corundum (alumina), (Hf_Al–Si_Al) defect complex, charge +1, spin 1/2, about C3 symmetry, nucleus: Al with 6 O at 1.81 to 2.01 Å, 3.8 Å from the atom with the most spin, mean of 3 alike by PBEsol on HSE06 geometries (remark: this charge is never the stable one; the sign means little, as η is near 1) -> quadrupole coupling constant CQ(²⁷Al) -3.93 MHz
wurtzite aluminum nitride (P63mc), (Y_Al–V_N) defect complex, charge +2, spin 1/2, about Cs symmetry, nucleus: Al with 4 N at 1.88 to 1.94 Å, 2.95 Å from the atom with the most spin, mean of 2 alike by hybrid DFT (HSE06) -> quadrupole coupling constant CQ(²⁷Al) 3.94 MHz, EFG asymmetry parameter η 0.73, net unpaired spin inside the atomic Voronoi polyhedron 0.004 electrons, spin-up minus spin-down s occupation in the atom's PAW sphere 0.001 electrons, atomic p spin population ρp (PAW sphere) 0.001 electrons